Simulation summary

r2SCAN+rVV10 run on H-covered GaN(0001), reaction Al(CH3)3(g) + H* → Al(CH3)2* + CH4(g) (exchange with a surface group; the molecule's C atom bonds to the surface group's H atom, and the rest of the molecule stays on the surface) at a surface Ga atom, H on three top atoms in four, 1.05 nm² cell (remark: not checked against measurements; other bonds change too) finished: reaction energy (from the separated reactants to the separated products) = -1.61 eV, reaction energy (from the separated reactants to the adsorbed products, before desorption) = -1.72 eV, desorption energy of the gaseous product = 0.12 eV
rev-vdW-DF2//r2SCAN+rVV10 run on amorphous Si2N2O with 1.7 NH2, 3.4 OH and 3.4 NH per nm², reaction O-[C3H9Si]* + MoO2Cl2 → O-MoOCl2(O[C3H9Si])* at a full inhibitor layer of (dimethylamino)trimethylsilane (bound by SiMe3(NMe2) + H* → SiC3H9* + C2H7N; 2.5 per nm²), less one molecule per cell,, 1.18 nm² cell (remark: not checked against measurements; its edge-sharing tetrahedra may be unusually reactive; one patch of a glass that a learned potential made; the slab has a lower form) finished: reaction energy (from the separated reactants to the adsorbed products) = -0.20 eV
RPBE//rev-vdW-DF2 run on *CH3OH → *CH3 + *OH on the Si-terminated (111) facet of NiSi2 (remark: not checked against measurements) finished: reaction energy (each species adsorbed separately) = -2.09 eV
rev-vdW-DF2//r2SCAN+rVV10 run on Si(100)-(2×1), with one H on each dimer atom, etch step (*Si)2(*SiH)SiH + F2(g) → (*Si)(*SiH)SiHF + *SiF (F2 breaking the Si-Si back bond; biaxially strained by +2%), 1.23 nm² cell (remark: not checked against measurements) finished: reaction energy (from the separated reactants to the product) = -6.69 eV
RPBE//r2SCAN+rVV10 run on clean tungsten (110) surface, reaction FC6H4NH2 → C6H5FN* + H* (by N-H scission), supercell area of 1.13 nm² (remark: not checked against measurements) finished: reaction energy (from the separated reactants to the adsorbed products) = -1.37 eV
RPBE//rev-vdW-DF2 run on conversion of Mo(NH2)(OH)* and H* to Mo(NH2)* and H2O* on the mixed Mo–N termination of β-Mo2N(001) (remark: this method puts whole depositions too far uphill; the program warned about an electronic state) finished: reaction energy (each species adsorbed separately) = 1.68 eV
RPBE//rev-vdW-DF2 run on reaction H2* + I* → HI* + H* on Al-terminated θ-CuAl2(001) (remark: not checked against measurements) finished: reaction energy (each species adsorbed separately) = 1.31 eV
rev-vdW-DF2 run on the reaction CH3C(O)NCH2* + O* → CH3C(O)NCH* + OH* on Co(0001) (remark: not checked against measurements) finished: reaction energy (each species adsorbed separately) = 0.23 eV
r2SCAN+rVV10//rev-vdW-DF2 run on cyclo[CH2CH2CH2CH2CH2CH2]* → cyclo[CH2CH2CH2CH2CH2CH]* + H* on Ir(211) (remark: not checked against measurements) finished: reaction energy (each species adsorbed separately) = -0.81 eV
optB88-vdW//r2SCAN+rVV10 run on amorphous SiO2 film surface with an areal OH density of 4.1/nm², reaction O-H* + Mo(C6H6)2 → O-Mo(C6H6)(C6H6·H)* at a full inhibitor layer of acetic acid (bound by AcOH + OH* → C2H3O2* + H2O; 3.4 per nm²), less one molecule per cell,, supercell area of 1.45 nm² (remark: not checked against measurements; a spectator ligand has slipped on or left its metal; a structure isn't fully relaxed; one patch of a glass that a learned potential made; the slab has a lower form) finished: reaction energy (from the separated reactants to the adsorbed products) = 0.01 eV
optB88-vdW//r2SCAN+rVV10 run on clean copper (111) surface, reaction Hf(OiPr)4 → C12H27HfO4* + H* (by C-H scission; Hf(OiPr)4 = tetraisopropoxohafnium) at a full inhibitor layer of aniline (bound by aniline → C6H6N* + ½ H2; 5.4 per nm²), supercell area of 1.48 nm² (remark: not checked against measurements; a surface atom is drawn up, over an unknown barrier; the inhibitors move aside, over an unknown barrier) finished: reaction energy (from the separated reactants to the adsorbed products) = 0.96 eV
optB88-vdW//rev-vdW-DF2 run on the reaction SiHOC(CH3)(CHC(CH3)(O))* → SiOC(CH3)(CHC(CH3)(O))* + H* on Mo(111) (remark: not checked against measurements) finished: reaction energy (each species adsorbed separately) = -0.24 eV
RPBE//rev-vdW-DF2 run on dissociation of adsorbed NH3 into adsorbed NH2 and H on Ru(0001) at an EtCp precoverage of 1.3 nm⁻², A = 1.59 nm² (remark: not checked against measurements) finished: reaction energy (each species adsorbed separately) = -0.06 eV
rev-vdW-DF2 run on TaN(10-11) surface reaction CH3C(CH2)CH3* → CH3C(CH2)CH2* + H* (ε phase, N-terminated slab) (remark: not checked against measurements) finished: reaction energy (each species adsorbed separately) = -0.63 eV
rev-vdW-DF2 run on scission of surface-bound Al(CH3)2Cl into surface-bound Al(CH3)Cl and CH3 on the Al/Co termination of CoAl(110) (remark: this method puts whole depositions too far uphill) finished: reaction energy (each species adsorbed separately) = -0.60 eV
rev-vdW-DF2 run on reaction Ni(dmap)2* → Ni(CH3N(CH3)CH2C(CH3)O)(dmap)* + H* on Ni/Si-terminated NiSi(111), dmap: 1-dimethylamino-2-propoxide (remark: this method puts whole depositions too far uphill) finished: reaction energy (each species adsorbed separately) = -1.79 eV
ωB97M-V//r2SCAN+rVV10 run on amorphous HfO2 film surface with an areal OH density of 6.7/nm², reaction O-H* + Hf(NEtMe)4 → O-Hf(NEtMe)3* + HNEtMe (Hf(NEtMe)4 = tetrakis(ethylmethylamido)hafnium) at a full inhibitor layer of (dimethylamino)trimethylsilane (bound by SiMe3(NMe2) + H* → SiC3H9* + C2H7N; 2.5 per nm²), supercell area of 1.19 nm² (remark: not checked against measurements; a surface atom is drawn up, over an unknown barrier; one patch of a glass that a learned potential made) finished: reaction energy (from the separated reactants to the adsorbed products) = -0.53 eV
r2SCAN+rVV10//rev-vdW-DF2 run on *SiH3SiH2SiH2 → *SiH2SiH2 + *SiH3 on the Si-terminated (111) facet of CoSi2 (remark: not checked against measurements; a pose with a barely broken bond is lower; a bond is so stretched that an adsorbate may be little more than its pieces) finished: reaction energy (each species adsorbed separately) = -1.75 eV
HSE06-D3(BJ)//r2SCAN+rVV10 with a ωB97M-V cluster correction run on H/Ge(001)-(2×1), H-covered everywhere but the reaction site, reaction Si3H8(g) → Si2H5* + SiH3* (dissociative adsorption) at the two atoms of one dimer (bare Ge and bare Ge), surface supercell of 2.56 nm² (remark: not checked against measurements; one fragment hasn't reached its own site; other bonds change too) finished: reaction energy (from the separated reactants to the product) = -0.69 eV
RPBE//rev-vdW-DF2 run on CH3CHCH(ads) → CH3CCH(ads) + H(ads) on Si-terminated IrSi(011) (axes b < a < c) (remark: not checked against measurements) finished: reaction energy (each species adsorbed separately) = 0.23 eV
rev-vdW-DF2 run on AlHF2* → AlHF* + F* on the Al-terminated Al3Ta(110) surface (remark: this method puts whole depositions too far uphill) finished: reaction energy (each species adsorbed separately) = 0.74 eV
r2SCAN+rVV10//rev-vdW-DF2 run on the reaction CH3NH* → CH3* + NH* on Si-terminated tetragonal WSi2(112) (remark: not checked against measurements) finished: reaction energy (each species adsorbed separately) = -0.88 eV
PBE0-D3(BJ) on r2SCAN+rVV10 geometries run on Si-rich a-SiN:H with 13 at.% H (Si52N56H16 model), reaction Si-N + NH3 → Si-NH2 + H-N of one molecule with one Si-N bond, for one representative 1.75 Å Si–N bond, attacked Si coordinated by 4 N, leaving N by 3 Si, at 118° and 127° to the breaking bond (remark: the same calculation in r2SCAN+rVV10 missed its lab check on reaction energies; the glass is a bond-switching model; the attacked bond doesn't fully break) finished: reaction energy (from the free gas and the empty glass, negative if favourable) = 1.62 eV
optB88-vdW//r2SCAN+rVV10 run on TiN(100) (clean surface), reaction MoCl5 → MoCl5* (between the inhibitors) at a full inhibitor layer of methanethiol (bound by MeSH → CH3S* + ½ H2; 6.2 per nm²), less one molecule per cell,, supercell area of 1.78 nm² (remark: not checked against measurements) finished: reaction energy (from the separated reactants to the adsorbed products) = -2.07 eV